First-principles data

clean W(110) surface, F atom (bonded to 2 W of the surface) of reacted NF3 (split into N (on W) and 3 × F (on W)), surface coverage 0.88 nm⁻²; r²SCAN+rVV10 (remark: other products may be lower); minimum F–W bond distance to the substrate 2.10 Å; longest F–W bond length to the surface 2.15 Å; vertical position with respect to the top non-H surface atom prior to adsorption 1.7 Å